DFT results

According to DD-PBE0 on HSE06 geometries, Si on C's site next to vanadium (V, which isn't a vacancy) on Si's site in 4H-SiC (space group P63mc) (4H polytype, charge -1, spin 1, on the quasi-cubic site of C and the quasi-cubic site of Si, about C3v symmetry, nucleus: C with 4 Si at 1.87 to 1.89 Å, 3.99 Å from the atom with the most spin, mean of 6 alike) has a ¹³C Fermi contact term a of 4.73 MHz, an axial component b of the carbon-13 hyperfine tensor (A∥ = a + 2b) of 0.52 MHz and a net spin within the atom's Voronoi cell of 0.008 electrons.
According to DFT-HSE06, Os on C's site in C (space group Fd-3m) (charge +1, spin 1/2, about D2d symmetry, nucleus: C with 4 C at 1.53 to 1.54 Å, 5.05 Å from the atom with the most spin, mean of 4 alike) has a ¹³C Fermi contact term a of 2.25 MHz, an axial component b of the carbon-13 hyperfine tensor (A∥ = a + 2b) of 0.40 MHz, a net spin within the atom's Voronoi cell of 0.003 electrons and a PAW-sphere p spin population of the atom of 0.001 electrons.